DFT results

Compound  Symmetry  System  Functional  Remark  Result
rhombohedral CuAcF6  R-3m, #166  -  HSE  -  formation energy from the elements -2.95 eV atom⁻¹
Dy4Ir7Ge6  Im-3m  neutral Ge vacancy, 34-atom cell  GGA-PBEsol  -  mean radial shift ⟨Δr⟩ of the defect's first neighbours (negative if inward) 0.041 Å; maximum host-atom displacement 0.201 Å
trigonal Pt5SSe9  P3m1, #156  neutral Se vacancy (V_{Se}) (site 7 of 9), 45-site supercell, all Δμ = 0 relative to the elemental phases  rVV10  -  energy of formation 1.70 eV
orthorhombic Ga7AlCa2  C222, #21  -  LDA  doubtful: it includes the strain energy of another functional's geometry  mixing enthalpy with respect to I4/mmm CaAl4 and I4/mmm CaGa4 -15.63 meV/atom